a shorted capacitor of polar (Pca21) Hf0.5Zr0.5O2 (111) between Ru(0001) electrodes (6 cation planes thick, ordered alloy, hcp Ru strained to fit the film, abrupt single-domain model, polarization counted from cubic fluorite, with Nb in place of all the outermost cations and 1/2 O added for each outermost cation at its top interface, polarized toward the top interface) was studied in PBEsol on r2SCAN+rVV10 geometries (remark: not checked against measurements; the film became distorted at an interface), where its change in electron barrier height at the top interface relative to the stoichiometric interface equals -0.22 eV.